First-principles data

At the rev-vdW-DF2 level, the sublimation 1/3 Zn3(C6H12NO)3(Me)3(s) → ZnC7H15NO(g) (C6H12NO has SMILES CC([O-])=NC(C)(C)C) (molecular crystal, space group P-1, 2 formula units per primitive cell) (remark: this method missed its lab check on differences between like compounds; this functional's sublimation energies depend on the pseudopotentials) shows a sublimation energy excluding zero-point and thermal contributions of 113.1 kJ mol⁻¹ and a sublimation enthalpy at 298 K from the static energy with a −2RT correction of 108.1 kJ mol⁻¹. At the r2SCAN+rVV10//rev-vdW-DF2 level, solid Ga(C12H22N3)H2 (C12H22N3 has SMILES CN(C)Cc1ccc(CNC(C)(C)C)[n-]1) (molecular crystal, space group C2/c, 4 formula units per primitive cell, hypothetical packing copied from the Al analogue) (remark: the same calculation in rev-vdW-DF2 missed its lab check on differences between like compounds) shows a sublimation energy excluding zero-point and thermal contributions of 125.0 kJ mol⁻¹ and a sublimation enthalpy at 298 K from the static energy with a −2RT correction of 120.0 kJ mol⁻¹. At the PBE0-D4//rev-vdW-DF2 level, solid-phase Gd(C5H5)3 (molecules joined by long bonds, space group P21/c, 8 formula units per primitive cell, hypothetical packing copied from the Ho analogue) (remark: the same calculation in rev-vdW-DF2 missed its lab check on differences between like compounds) shows a sublimation energy excluding zero-point and thermal contributions of 119.0 kJ mol⁻¹, a sublimation enthalpy at 298 K from the static energy with a −2RT correction of 114.0 kJ mol⁻¹ and a DFT-D4 dispersion term in the electronic sublimation energy of 114.7 kJ mol⁻¹. According to PBE0-D4//rev-vdW-DF2, the sublimation 1/2 Zr2(dmap)2(OiPr)6(s) → ZrC14H33NO4(g) (molecular crystal, space group P-1, 2 formula units per primitive cell, an ordered model of a disordered crystal) (remark: the same calculation in rev-vdW-DF2 missed its lab check on differences between like compounds) has a sublimation energy excluding zero-point and thermal contributions of 136.3 kJ mol⁻¹ and a sublimation enthalpy at 298 K from the static energy with a −2RT correction of 131.4 kJ mol⁻¹.